Task: estimate the r2SCAN meta-GGA result for AgTlS<sub>2</sub> (space group R-3m, #166).
Answer: formation energy -0.19 eV per atom

Task: estimate the AM05 result for Rb<sub>2</sub>TaNbO<sub>6</sub> (space group Imm2, #44) (remark: doubtful: it includes the strain energy of another functional's geometry).
Answer: formation energy -2.58 eV per atom

Q: What does optB88-vdW give for SnReTe4 (space group P2/m)?
A: The formation energy is 0.08 eV per atom.

Q: What does PET-OMat-S (machine-learned potential) give for CrV2NbN4 (space group I-4m2)?
A: The formation energy is -0.83 eV per atom.

Task: estimate the r2SCAN meta-GGA result for Ba3Sc2Cr2As2O5 (space group I4/mmm) (remark: doubtful: it includes the strain energy of another functional's geometry).
Answer: formation energy -2.52 eV per atom

Q: What does PET-MAD-S 1.6+D3(BJ) (machine-learned potential) give for In7P2As3Sb2 (space group R3m)?
A: The formation energy is -0.29 eV per atom.

Task: estimate the MACE-MPA-0 (machine-learned potential) result for Cu<sub>4</sub>Ag<sub>3</sub>Sn<sub>3</sub> (space group P3m1, #156).
Answer: formation energy 0.11 eV per atom

Task: estimate the MACE-MPA-0 (machine-learned potential) result for Sc<sub>6</sub>Zn<sub>7</sub> (space group R-3m, #166).
Answer: formation energy -0.26 eV per atom